Task: estimate the DFT (PBEsol) result for Cu3Sn in P63/mmc.
Answer: enthalpy of formation 0.0 eV per atom
Experimentally, Cu3Sn (phase not stated) has a formation enthalpy of -8 kcal/mol, or -0.087 eV/atom (298 K).

Q: What does revPBE give for CaFeO2 in P4/mmm, #123?
A: The net magnetic moment μ is 0.8 Bohr magnetons per atom.

Q: What does DFT (PBEsol) give for a 2D sheet of NbSSe?
A: The density of electronic states g(E) within roughly 0.2 eV on either side of the Fermi level is 0.887 states/eV per atom.

Q: What does GFN1-xTB (tight binding) give for Co3NiSi4 in R3 (+1.5% uniaxial strain along [1-100])?
A: The cell volume per atom is 12 Å³/atom.

Q: What does DFT-LDA give for IrAl3 in R-3m (remark: doubtful)?
A: The ⟨vF⟩ is 6.353 10⁵ m/s.

Q: What does DFT-LDA give for Co3CuTaW in R3m, #160 (under biaxial strain of -0.5% in the (0001) plane)?
A: The unit-cell edge length a is 4.663 angstrom, the unit cell dimension c is 11.28 angstrom, the volumetric mass density is 14.19 g/cm^3, the avg. NN distance rNN is 2.433 angstrom, the smallest first-neighbour distance of copper is 2.307 angstrom and the longest Cu–neighbour distance in the first coordination sphere is 2.316 angstrom.

Task: estimate the MS2 result for AlAsIn2P2 in P3m1, #156.
Answer: hole effective mass mh* harmonically averaged over directions 0.202 mₑ

Task: estimate the DFT (PBEsol) result for Ni2Ge in P63/mmc (at 3 GPa).
Answer: cell volume per atom 11 Å³/atom